{"formula": "low-density non-crystalline InGaZnO4 (mass density 4.75 g/cm³)", "case": "Zn atom (bonded to 4 O at 1.92 to 2.05 Å), defect-free, quenched sample 2", "xc": "r²SCAN with semicore states", "remark": "such values missed their lab check; a learned potential made the glass", "⁶⁷Zn quadrupolar coupling constant C_Q [MHz]": 19.8}